First-principles data

## HgSiN$_{2}$ (Pna2$_{1}$), external pressure of 2.5 GPa
GGA-PBE results
enthalpy relative to the I$\bar{4}$2d phase: 6.08 meV per atom